{"compound": "AgNi₂Sn", "space_group": "P4/mmm, tetragonal", "method": "r2SCAN meta-GGA", "basal-plane ρλ [10⁻¹⁶ Ω m²]": 10.07, "c-axis resistivity scaling figure of merit (ρ0λ) [10⁻¹⁶ Ω m²]": 9.669}
{"compound": "YTiRuAg", "space_group": "P4mm", "system": "on the lattice of YScRuAg", "method": "DFT (PBEsol)", "basal-plane ρλ [10⁻¹⁶ Ω m²]": 12.02, "c-axis resistivity scaling figure of merit (ρ0λ) [10⁻¹⁶ Ω m²]": 13.94}
{"compound": "Al₂CuTi₃", "space_group": "P3m1, trigonal", "method": "DFT (PBEsol)", "basal-plane ρλ [10⁻¹⁶ Ω m²]": 8.275, "c-axis resistivity scaling figure of merit (ρ0λ) [10⁻¹⁶ Ω m²]": 41.59, "Poisson's ratio (Voigt–Reuss–Hill average)": 0.394}
{"compound": "RuSc₂Sn", "space_group": "P4/mmm, tetragonal", "method": "r2SCAN meta-GGA", "basal-plane ρλ [10⁻¹⁶ Ω m²]": 24.39, "c-axis resistivity scaling figure of merit (ρ0λ) [10⁻¹⁶ Ω m²]": 18.18}